Computed values

| Crystal | System | Theory | Remark | C 1s BE (vs. E<sub>vac</sub> of the adsorbate-free surface, one-point calibration to experiment) [eV] |
|---|---|---|---|---|
| α-cristobalite SiO2(101) with 4.9 single silanols per nm² | C atom (in a molecule with no bond to the surface; bonded to 3 H and C; one of 4 alike) of intact adsorbed SiH2(NEt2)2, coverage 0.61 per nm² | HSE06 ΔSCF on r²SCAN+rVV10 geometries | its lab check passed, but had no case like this | 290.59 |